Simulation summary

Mg2ZnO3 in I4/mmm by r2SCAN → unit-cell parameter a 2.989 Å, cell parameter along the c axis 12.66 Å, theoretical density 4.756 g/cc, average distance from each atom to its closest neighbor 2.101 Å, distance from zinc to the closest atom in its first coordination shell 2.114 Å, longest Zn bond length in the first coordination shell 2.132 Å
ordered Mg0.5Zn0.5O in R-3m, +5.4% shear strain between [0001] and [11-20] by HSE06 → calculated electronic band gap 4.4 eV [measured: Mg0.5Zn0.5O (alloy): band gap = 4.5 eV (film, metastable solid solution)]